Calculated properties

compound, symmetry, theory, computed energy band gap [eV]
F4 Pu1 Tl1, P4/mmm, hybrid DFT (HSE06), 2.74